{"formula": "ordered Cs0.4Rb0.6Br", "sg": "C2/m", "xc": "r2SCAN+rVV10", "volume [Å³/atom]": 43}
{"formula": "Fr4ZnAs2", "sg": "R-3m", "xc": "r2SCAN+rVV10", "energy offset between the first and second valence bands [eV]": 0.28}
{"formula": "Mg2Cu5Zn5", "sg": "Pmmm", "xc": "r2SCAN", "electronic DOS at the Fermi energy [per eV per atom]": 0.34}
{"formula": "Al2AmCl8", "sg": "P2/c", "xc": "HSE06", "theoretical band gap [eV]": 3.0}